Computed values

the reaction Si2Cl6* → 2 SiCl3* on Si-terminated NbSi2(10-12) precovered with 7.8 Cl per nm² (1.53 nm² cell) was studied in harmonic transition-state theory on optB88-vdW//rev-vdW-DF2 (remark: the same calculation in rev-vdW-DF2 missed its lab check on clean surfaces' barriers; the surface itself rearranges; counts from the reactant's rearranged layer; the top may be too high, as its layer is in a higher form than the reactant's; only an estimate, as no saddle converged; may be too fast, as any rise to the separated fragments isn't counted), where its log10 of the reactive uptake coefficient at 300 °C, excluding site blocking by the layer equals -33.5.
surface reaction SiH₃CH₃* → CH₃* + SiH₃* over Si-terminated C54-phase TiSi₂(111) pre-covered by 17.6 Ti atoms per square nanometre (lateral cell area: 1.36 nm²) was studied in optB88-vdW//rev-vdW-DF2 (remark: the same calculation in rev-vdW-DF2 missed its lab check on clean surfaces' barriers; the program warned about an electronic state; an adsorbed state may be short-lived; the barrier may be far too high, as the path may not begin at the reactant's lowest pose; the path may rise further; only an estimate, as no saddle converged; further bonds break past the saddle), where its reverse Ea relative to isolated adsorbed products equals 2.11 eV.
Within r²SCAN on r²SCAN+rVV10 geometries, a C atom (in C2H3O2; bonded to 3 H and C) of the adsorbed product of the step OH* + AcOH → OAc* + H2O on anatase TiO₂(001) hydroxylated to 4.7 terminal OH groups/nm² (adsorbate coverage of 0.78 per nm²) (remark: the real surface's full reconstruction is left out; the product may have lower forms) is found to have a Bader atomic charge q(C) in the electronic ground state of -0.05 e, a Bader charge of C with the core hole (hole charge included) of -1.09 e and a Bader electrons gained by the adsorbate upon core-hole creation (overestimates the charge transfer) of 0.16.
Within r²SCAN + one-dimensional multiphonon theory with HSE06 coupling, Mg replacing Si (Mg_{Si}) in beta-SiC (net magnetization 1 μB (q = -1), 0 μB (q = -2)) (remark: such values missed their lab check badly, and real capture can be far faster) is found to have an electron capture cross-section σn at 300 K via direct multiphonon emission, defect charge q = -1 before capture of 1.1e-19 cm².
The Zr-Zr pair (Zr_{Hf}–Zr_{Hf}) in polar orthorhombic HfO₂ (Pca2₁, no. 29) (charge -1, spin 1/2, about C1 symmetry, nucleus: O with 1 Hf at 2.03 Å and 2 Zr at 2.08 to 2.12 Å, 2.12 Å from the atom with the most spin) was studied in DD-PBE0 on HSE06 geometries (remark: the electron may be partly the host's own), where its isotropic ¹⁷O HFCC equals 4.31 MHz, its axial component of the ¹⁷O hyperfine tensor, (A∥ − A_iso)/2 equals -1.60 MHz, its eQV_zz/h at the ¹⁷O nucleus equals 1.36 MHz and its Voronoi spin population of the atom equals 0.034 electrons.
Within r²SCAN+rVV10, a t-ZrO₂ (101) slab in vacuum (P42/nmc, 6 cation layers) (indexed using lattice parameters 3.6, 3.6 and 5.2 Å, nothing adsorbed, 2 Lu-for-Zr substitution(s) with 1 O vacancy per 45 Å² cell, dopants at the film center) (remark: not checked against measurements; the doped film is only metastable) is found to have a mean Δ bond vector, doped vs undoped, cation layer 1 from the surface, symmetrized over both faces of 0.13 Å, a mean Δ bond vector, doped vs undoped, cation layer 2 from the surface, symmetrized over both faces of 0.15 Å and a mean Δ bond vector, doped vs undoped, cation layer 3 from the surface, symmetrized over both faces of 0.36 Å.
N replacing O (N_{O}) in HfZrO₄ (Pc, no. 7) (before capture: O site, 2 Hf + 2 Zr at d̄ = 2.19 Å, after capturing an electron: O site, 2 Hf + 2 Zr at d̄ = 2.19 Å, M = 0 μB (q = +5), 1 μB (q = +4), metastable at q = +4) was studied in DD-r²SCAN (remark: it has rearranged away from the named sites; one charge is never the lowest (negative U); an unsure charge correction; the carrier changes its orbital on the way; a lower structure may be missing; the host also self-traps holes; such barriers missed their lab check, and real ones can be far lower), where its classical barrier for hole capture at charge state +4 (configuration-coordinate diagram) equals 2.28 eV and its Marcus-theory energy barrier to hole capture, initial charge +4 equals 1.54 eV.
Within r²SCAN, the Si-Zr pair (Si_{Al}–Zr_{Al}) in α-Al₂O₃ (lowest-energy configuration for each charge state) (remark: not checked against measurements) is found to have an algebraically smallest eigenvalue of Pij, the elastic dipole tensor, in the 0 charge state (positive if the crystal expands) of 22.6 eV, an intermediate eigenvalue of the elastic dipole tensor in charge state 0 (positive for lattice expansion) of 29.8 eV and a maximum eigenvalue of the elastic dipole tensor Pij for q = 0 (positive = expansive) of 29.8 eV.
The band of the bend of OH bonded to two Zr (the 2nd highest in wavenumber of 4 such; 4 modes per cell) on hydroxylated monoclinic ZrO2(001), with 7.5 bridging OH per nm² (1.1 nm² cell) was studied in HSE06-D3(BJ) (remark: such values missed their lab check in r2SCAN+rVV10), where its intensity-weighted mean harmonic frequency equals 700 cm⁻¹.
Within r²SCAN, a single La impurity atom in low-density glassy SiO₂ (most stable site in each amorphous cell, cell-averaged) (remark: not checked against measurements; the glass is a bond-switching model) is found to have a (+/2+) CTL above the VBM of 2.01 eV and a (0/+) CTL above the VBM of 4.92 eV.
Within PBEsol at r²SCAN's lattice, the O-Sn pair (O_{P}–Sn_{In}) in InP (charge 0, C3v symmetry, local vibrational mode: the highest of 2, 2-fold degenerate) is found to have an ω_harm (64-site cell, 1 k-point) of 398 cm⁻¹.
Within r²SCAN+rVV10, the band of the bend of OH bonded to Si (4 modes per cell) at the reacting site after the step O-H* + MoO2Cl2 → O-MoO2Cl* + HCl on Si(111), with one OH on each top Si atom (1.2 nm² cell) (remark: an idealized termination; the product may have lower forms) is found to have an intensity-weighted mean harmonic frequency of 938 cm⁻¹ and an ω_harm (D in place of H) of 680 cm⁻¹.
N on O's site next to N on O's site in cubic Y2O3 (Ia-3) (charge +3, spin 1/2, about C1 symmetry, nucleus: Y with 5 O at 2.13 to 2.29 Å and 1 N at 2.58 Å, 2.58 Å from the atom with the most spin) was studied in r²SCAN on HSE06 geometries (remark: the isotropic part lacks core polarization), where its isotropic part of the ⁸⁹Y hyperfine tensor equals -10.3 MHz and its A_dip(⁸⁹Y) (A∥ = A_iso + 2A_dip) equals -1.68 MHz.
Within rev-vdW-DF2, a cluster of 5 aluminum atoms on a silanized, (101)-oriented α-cristobalite SiO₂ substrate with 2.4 trimethylsilyloxy and 2.4 OH groups per square nanometre (lowest-energy isomer identified, without surface reaction) (remark: the same calculation in r2SCAN+rVV10 missed its lab check; may include a change of the surface itself; an atom lies within the surface; rests on an intact structure that is metastable against reacting with the surface) is found to have an energy per atom relative to the bulk metal of 1.50 eV, an average energy per atom needed to remove all atoms of the cluster from the surface to vacuum as free atoms of 1.85 eV and a dissociation energy into adsorbed 3-atom and 2-atom clusters of 2.69 eV.
An H atom (neighbours Ga at 1.56 Å (which has 3 O), Zn at 2.09 Å (4 O); nearest O at 2.52 and 2.67 Å) at interstitial H (charge -1; as H on metal; nearest metals Ga at 1.6 Å, Zn at 2.1 Å, Ga at 2.9 Å, Zn at 3.0 Å and Zn at 3.3 Å) in amorphous gallium zinc oxide with an atomic Ga:Zn ratio of 1:1 was studied in r²SCAN (remark: such values missed their lab check, which had only other elements; a learned potential made the glass; usually not the lowest form at this charge), where its ²H quadrupole coupling constant C_Q equals 0.082 MHz and its quadrupolar asymmetry equals 0.06.
gaseous TeF5 (name: tellurium pentafluoride) was studied in binary-encounter-Bethe (BEB) theory on G0W0 levels//ωB97X-D3(BJ) (remark: this method missed its lab check), where its maximum of the total ionization cross section σ_ion(E) for electron collisions equals 9.27 Å².
Sulfur trapped by the platinum vacancy in PtAl₂ (Fm3̄m, no. 225) was studied in RPBE on rescaled r²SCAN geometries (remark: not checked against measurements; the lowest interstitial has a host atom off its site, which may take a high barrier to reach; in the undisturbed crystal it would dissolve less, bind to vacancies much more strongly and perhaps move faster), where its log10 of the vacancy-to-host-atom ratio at which half of the sulfur is trapped at 100 °C equals -30.6, its log10 of the vacancy-to-host-atom ratio at which half of the sulfur is trapped at 400 °C equals -17.0 and its log10 of the vacancy-to-host-atom ratio at which half of the sulfur is trapped at 800 °C equals -10.7.
the gas-phase conversion of SiCl₃OCH₃ to SiCl₂(OCH₃)₂ via protonolysis by CH₃OH with release of HCl was studied in transition-state theory with Eckart tunneling on CCSD(T)//ωB97X-D3(BJ) (remark: the same calculation in ωB97M-V missed its lab check on rates), where its log10 k at 100 °C (high-pressure limit, k in cm³ molecule⁻¹ s⁻¹) equals -24.3, its log10 k at 200 °C (high-pressure limit, k in cm³ molecule⁻¹ s⁻¹) equals -22.4, its log10 k at 300 °C (high-pressure limit, k in cm³ molecule⁻¹ s⁻¹) equals -21.1 and its log10 k at 400 °C (high-pressure limit, k in cm³ molecule⁻¹ s⁻¹) equals -20.1.
gaseous CI (name: iodomethylidyne radical) was studied in binary-encounter-Bethe (BEB) theory on G0W0 levels//ωB97X-D3(BJ) (remark: not checked against measurements), where its electron-impact ionisation rate coefficient for Maxwellian electrons at kT = 2 eV equals 3e-16 m³/s, its electron-impact ionisation rate coefficient for Maxwellian electrons at kT = 3 eV equals 2.3e-15 m³/s, its electron-impact ionisation rate coefficient for Maxwellian electrons at kT = 5 eV equals 1.3e-14 m³/s and its electron-impact ionisation rate coefficient for Maxwellian electrons at kT = 10 eV equals 6.1e-14 m³/s.
inward diffusion of B at the Si-terminated hexagonal MoSi2(10-11) surface (1.4 B atoms/nm², from its most stable site up to 2.15 Å deep to that 2.15 to 4.3 Å deep) was studied in rev-vdW-DF2 (remark: not checked against measurements; the saddle leads to a state with a displaced host atom; not the effective barrier, as the route passes a lower minimum that would trap the atom), where its saddle-point energy relative to the initial site, ZPE not included equals 1.22 eV.
Within ωB97M-V/SMD//B3LYP-D4, HF attack on a GeH₂(SiH₃)-SiH₃ cluster representing SiGe with Ge–Si bond rupture in aqueous medium (reactants plus 4 explicit H2O, etchant conc. 1 M, direct non-adduct route) (remark: this method missed its lab check; ωB97M-V's barriers for Ge and SiGe are far above those from measured etch rates) is found to have a Gibbs energy of activation at 25 °C taken as the largest increase from the reactants or any preceding minimum of 172.1 kJ mol⁻¹, a log10(k_Eyring/s⁻¹) per bond at 25 °C with 1 mol/L etchant of -17.4 and a log_10 of the per-bond second-order Eyring rate constant (M⁻¹ s⁻¹) at 25 °C in the dilute limit of -17.4.
Within optB88-vdW on rev-vdW-DF2 geometries, an ordered monolayer of the carboxylic acid C5H10O2 (R-COOH → RCOO* + H*, R = butyl, H* on a surface anion) on bare (010) facet of the β polymorph of Ga₂O₃ (molecules packed at 4.37 per nm², 3 to a cell) (remark: this kind of calculation missed its lab check; such changes were mostly too negative) is found to have a coating-induced work function change Δφ from the vacuum level shift under flat-band conditions of -1.66 eV.
Within HSE06, an In dangling bond (backed by two P and one O) with added OH near the interface of Al2O3 on In-terminated InP(001) (0.4 Å deep in InP, from interface 1 at its cation-terminated top (001) face bordering Al₂O₃) (remark: one site in one model; the passivant also bonds to other atoms) is found to have a total spin magnetisation in charge state 0 of 0.00 μ_B.
A Zn atom (bonded to 4 O; 3.65 Å from the defect) at interstitial H (charge -1; as H on metal; nearest metals Zn at 1.7 Å, Zn at 1.8 Å, Zn at 1.9 Å, Zn at 2.6 Å and Zn at 3.3 Å) in amorphous gallium zinc oxide with an atomic Ga:Zn ratio of 1:2 was studied in r²SCAN (remark: not checked against measurements; a learned potential made the glass; usually not the lowest form at this charge; without the cell's charged background, about 0.2 eV higher per unit of positive charge; with the core hole its sign may differ), where its initial-state Zn 1s core-level binding energy shift relative to the Zn average in the defect-free film equals -0.37 eV and its defect-induced initial-state shift in the Zn 1s binding energy of the same atom equals -0.10 eV.
polar orthorhombic (Pca21) HfO2 with Eu on 6.25% of the cation sites and compensating vacancies on 1.56% of the O sites (stress-free, one quasi-random Hf30Eu2O63 cell, uniform polarization reversal with the polar and spacer layers swapping roles) was studied in r²SCAN+rVV10 (remark: not checked against measurements; another path to the same state is lower), where its polarisation switching barrier equals 91.9 meV per formula unit.
Re replacing Ti (Re_{Ti}) in tetragonal SrTiO₃ (I4/mcm, no. 140) (charge +2, spin 1/2, about C1 symmetry, nucleus: O with 1 Re at 1.84 Å, 1 Ti at 2.18 Å and 2 Sr at 2.75 Å, 1.84 Å from the atom with the most spin) was studied in r²SCAN on HSE06 geometries (remark: some of the distortion may be the host's own; in a test radical the isotropic part was over 25% off the all-electron value), where its isotropic ¹⁷O HFCC equals 1.77 MHz and its axial component of the ¹⁷O hyperfine tensor, (A∥ − A_iso)/2 equals -1.74 MHz.
NH₂ on AlN(0001) carrying F at a 3:4 ratio to the top Al atoms (molecular adsorption, coverage 1.00 nm⁻²) was studied in ωB97M-V//r²SCAN+rVV10 (remark: not checked against measurements; the slab has an unscreened polarization field; a bond of the surface opens), where its adsorption energy (negative if bound) equals -2.16 eV.
Within r²SCAN, an O atom (bonded to 1 Ga and 3 Zn; 2.86 Å from the defect) at an O vacancy holding one H (charge +1; as H on metal; the missing O was bonded to 4 Zn; nearest metals Zn at 1.9 Å, Zn at 2.0 Å, Zn at 2.0 Å, Zn at 2.4 Å and Zn at 3.1 Å) in amorphous Ga-Zn oxide (Ga:Zn = 1:5) (remark: such values missed their lab check; a learned potential made the glass) is found to have a C_Q(¹⁷O) of 3.30 MHz and a quadrupolar asymmetry of 0.44.
Within optB88-vdW on rev-vdW-DF2 geometries, an ordered monolayer of the amine C10H6F17N (R-NH2 → RNH2*, R = 1H,1H,2H,2H-perfluorodecyl) on bare Ag(111) substrate (molecules packed at 2.78 per nm², 1 to a cell) (remark: this kind of calculation missed its lab check; such changes were mostly too negative; noisy by about 0.05 eV) is found to have an overlayer-induced change in work function ΔW of -0.94 eV.
An O atom (bonded to 2 Ga and 1 Zn at 1.86 to 2.02 Å) in amorphous oxide with a metal composition of In:Ga:Zn = 1:3:6 (pristine, quenched model 7) was studied in r²SCAN (remark: such values missed their lab check; a learned potential made the glass), where its C_Q(¹⁷O) equals 5.74 MHz and its quadrupolar asymmetry equals 0.22.
Within ωB97M-V/SMD//B3LYP-D4, the aqueous cleavage of the Si-N bond of SiF3-N(SiH3)2 (a cluster model of silicon nitride) by F⁻ (4 further explicit waters, etchant at 1 mol/L, associative path) (remark: this method missed its lab check) is found to have an E_elec(RC) rel. to isolated reactants of -32.7 kJ mol⁻¹, an electronic energy of formation of the first intermediate (adduct) from the isolated reactants of -107.1 kJ mol⁻¹, an electronic energy of transition state 2, where the silicon–oxygen bond forms, relative to infinitely separated reactants of -84.1 kJ mol⁻¹, an electronic energy change on forming the second intermediate (an adduct) from the isolated reactants of -102.2 kJ mol⁻¹, a ΔE‡ of TS3 for 3 H transfers, measured from the separated reactants of -54.6 kJ mol⁻¹ and an electronic energy change from the isolated reactants to intermediate 3 (adduct) of -120.3 kJ mol⁻¹.
A vacancy of F in CaF2 (Fm-3m) (net spin 0 μB at charge +1 and 1 μB at charge 0) was studied in r²SCAN (remark: such values missed their lab check), where its Franck–Condon shift dFC in charge state +1, from the geometry of charge state 0 equals 1.89 eV, its Huang–Rhys factor in charge state +1, starting from the geometry of charge state 0 equals 55, its effective phonon frequency ħΩ for charge state +1 in the +1/0 configuration coordinate diagram equals 29 meV, its effective phonon frequency ħΩ for charge state 0 in the +1/0 configuration coordinate diagram equals 32 meV and its emission bandwidth at 0 K for hole capture by a center of charge 0 equals 0.63 eV.